K2PdF3Br (Amm2), (010) surface, 14.8 Å film by GAM (remark: doubtful: it includes the strain energy of another functional's geometry) → surface energy γ 0.4 J/m^2
delafossite CuAlO2 (R-3m), (11-20) surface, 10.0 Å film by rigid-ion Morse (force field) → surface energy γ 1.5 J/m^2
MgVRu2(110) slab (P4/mmm), 4.2 Å thick film by PET-MAD-S 1.6 (machine-learned potential) → surface energy γ 2.3 J/m^2
HfO2(110) slab (Pca2_1), 3.6 Å thick film by PET-OMAD-S+D3(BJ) (machine-learned potential) → surface energy γ 1.6 J/m^2
FeIr5(010) slab (Cm), 5.4 Å thick film by HSE06 (remark: doubtful: it includes the strain energy of another functional's geometry) → surface energy γ 3.1 J/m^2
CoNi2Si6 (C2/m), (100) surface, 7.6 Å film by PBEsol → surface energy γ 1.6 J/m^2
IrBiSe (P213), (001) surface, 12.6 Å film by HSE12s+SOC (remark: doubtful: it includes the strain energy of another functional's geometry) → surface energy γ 1.0 J/m^2
MnPt2Ni9 (P-3m1), (0001) surface, 18.6 Å film by MACE-MPA-0 (machine-learned potential) → surface energy γ 1.8 J/m^2
TlInTiF6(010) slab (Cm), 9.1 Å thick film by r2SCAN → surface energy γ 0.1 J/m^2
Mg2CdZnO4 (Cm), (010) surface, 6.7 Å film by MACE-MPA-0 (machine-learned potential) → surface energy γ 1.0 J/m^2
Ru3PtNi2 (Pmma), (100) surface, 3.7 Å film by HSEsol (remark: doubtful: it includes the strain energy of another functional's geometry) → surface energy γ 2.8 J/m^2
AgSn(110) slab (I4/m), 7.5 Å thick film by HSE06 (remark: doubtful: it includes the strain energy of another functional's geometry) → surface energy γ 0.4 J/m^2
Ta3Mo (Fm-3m), (110) surface, 9.2 Å film by EAM (force field) → surface energy γ 2.1 J/m^2
CsRb4Br5 (I4/mmm), (110) surface, 6.9 Å film by r2SCAN → surface energy γ 0.1 J/m^2
CoPdP(100) slab (P4/nmm), 8.9 Å thick film by PBEsol → surface energy γ 1.9 J/m^2
BaCuAs(001) slab (P2_13), 13.2 Å thick film by r2SCAN+SOC (remark: doubtful: it includes the strain energy of another functional's geometry) → surface energy γ 0.6 J/m^2
SnTe3(100) slab (P4/nmm), 8.8 Å thick film by PBEsol+D3 (remark: doubtful: it includes the strain energy of another functional's geometry) → surface energy γ 0.6 J/m^2
HfTiSiGe (P21/m), (010) surface, 5.5 Å film by r2SCAN → surface energy γ 1.7 J/m^2
Ag5Zn2Ga4(100) slab (C2/m), 9.2 Å thick film by HSE06 (remark: doubtful: it includes the strain energy of another functional's geometry) → surface energy γ 1.0 J/m^2
FeB4(10-10) slab (P6_3/mmc), 4.9 Å thick film by HSE06 (remark: doubtful: it includes the strain energy of another functional's geometry) → surface energy γ 1.7 J/m^2
FeCoGaSi (F-43m), (110) surface, 5.9 Å film by r2SCAN (remark: doubtful: the cells may be in different spin or electronic states, so their differences needn't come from the stated change) → surface energy γ 1.7 J/m^2
CaSn2Te3 (P-3m1), (11-20) surface, 8.9 Å film by LDA (remark: doubtful: it includes the strain energy of another functional's geometry) → surface energy γ 0.5 J/m^2
Au3In5Sb(010) slab (Imm2), 7.0 Å thick film by PET-MAD-S 1.6 (machine-learned potential) → surface energy γ 0.6 J/m^2
Zr2Ni4InGa (P-3m1), (10-10) surface, 3.6 Å film by vdW-DF2 (remark: doubtful: it includes the strain energy of another functional's geometry) → surface energy γ 1.7 J/m^2